Computed values

| compound | symmetry | method | remark | E_f [eV/atom] |
|---|---|---|---|---|
| TiGe | P4/mmm | rev-vdW-DF2 | doubtful: it includes the strain energy of another functional's geometry | 0.0 |
| Ag4 Sn1 | C2/m, #12 | PBEsol | - | 0.0 |
| delafossite CuGaO2 | R-3m, #166 | LDA | doubtful: it includes the strain energy of another functional's geometry | -1.5 |
| Mo2 Pd3 Pt1 | Pmm2, #25 | HSE06 | - | -0.2 |
| Al6 C3 S2 Te1 | C2, #5 | PBEsol | - | -0.3 |
| HgIn4Bi4Se | R3m | r2SCAN | - | -0.1 |
| Cu2 Se4 Si1 Zn1 | Pmn21, #31 | PBEsol | - | -0.4 |
| Au1 In4 Pt1 Sc6 | I4/mmm, #139 | r2SCAN+rVV10+SOC | - | -0.7 |
| Bi2 Cu2 Zr1 | P-3m1, #164 | LDA | - | -0.1 |
| Cd5 Hg1 S4 Te2 | R3, #146 | PBEsol | - | -0.4 |
| CdHg2ZnTe4 | R3m | LDA | - | -0.2 |
| Hg3Mg3Se5Te | P3m1 | LDA | doubtful: it includes the strain energy of another functional's geometry | -0.6 |